Simulation summary

## Bi3SbTe6 (space group P21/m)
r²SCAN+D4 results
density ρ: 6.99 g/cc
energy relative to competing phases: 40 meV per atom

## Tl2Te5O13 (space group P-1)
the study of doping limits (r²SCAN+rVV10, against HSE06's band edges) results
E_CBM − E_pin for n-type doping: 0.81 eV
p-type Fermi-level pinning energy above the valence-band maximum: 1.67 eV

## Ta3MoCo2 (space group Fmm2)
r2SCAN meta-GGA results
elastic shear modulus: 94 GPa
modulus of elasticity in tension: 250 GPa

## AlB2-type HfB2 (space group P6/mmm)
r2SCAN meta-GGA results
weighted surface energy of the Wulff shape: 3.18 J m⁻²
Wulff shape flatness: 1.016
particle elongation (Gibbs–Wulff construction): 1
equilibrium crystal shape (ECS) sphericity Ψ: 0.94
formation energy ΔEf for a 5 nm crystallite: -0.819 eV per atom

## MgPt2Ge (space group Cmcm)
r2SCAN meta-GGA results
elastic shear modulus: 47 GPa
modulus of elasticity in tension: 126 GPa

## Cs2FeO4 (space group Pnma)
r2SCAN meta-GGA results
elastic shear modulus: 12 GPa
modulus of elasticity in tension: 32 GPa

## MgPd6Sn (space group P4/mmm)
r²SCAN+rVV10 results
K0: 163 GPa

## LiVP2Se6 (space group C2)
r²SCAN+rVV10 results
remark: the magnetic order is undecided
maximum atomic magnetic moment μ_max: 1.80 μB
saturation magnetization: 0.10 T
energy of the lowest non-ferromagnetic order relative to the ferromagnetic state: 0.0 meV per magnetic atom